First-principles data

perovskite BaZrO3 with 1 Bi for Ba and 1 Li for Ba in 8 formula units, lowest arrangement found, stress-free, space group P4mm, pseudocubic axes a ≤ b ≤ c by r2SCAN+rVV10 (remark: not checked against measurements; the cell is polar, so this may be a frozen ferroelectric's response; includes local shifts around the defects) => polarization estimated from nominal ionic charges 21.9 μC/cm2
rutile-type TiO2 with 1 Be and 1 W substituted on the Ti sublattice per 16-formula-unit cell, most stable ordering identified (P1), optimized at zero stress, undistorted rutile axes labeled so that a ≤ b by PBEsol (remark: not checked against measurements; the rutile cell is partly reconstructed; the rutile cell can't hold a distortion that may lower it; the cell is polar, so this may be a frozen ferroelectric's response; undoped rutile TiO2 comes out much too soft; includes local shifts around the defects) => polarization estimated from nominal ionic charges 15.2 μC/cm2